1. Ti2LaBaS5 in P4/mmm: r2SCAN meta-GGA C33 114.7 GPa, C44 27.30 GPa, Poisson's ratio νH in the Hill approximation 0.275, polycrystalline longitudinal elastic wave velocity vl 5.430 km s⁻¹, isotropic aggregate VS 3.023 km s⁻¹, Debye temperature from elastic wave velocities 356.9 K
2. Sr6SiGeO2 in P4/mmm: HSE06 hybrid DFT C33 107.8 GPa, C44 40.98 GPa, Poisson's ratio νH in the Hill approximation 0.178, polycrystalline longitudinal elastic wave velocity vl 4.991 km s⁻¹, isotropic aggregate VS 3.124 km s⁻¹, Debye temperature from elastic wave velocities 347.6 K